Simulation summary

With HSE06 hybrid DFT, we obtain for the F_O defect in amorphous InGaZnO4 (where the host O atom was bonded to Zn at 2.16 Å and to In at 2.06, 2.21 and 2.24 Å) (remark: a learned potential made the glass; not checked against measurements; one site in one model; includes a lasting rearrangement of the glass) a (1-/1+) thermodynamic transition level below the conduction band edge of -1.35 eV.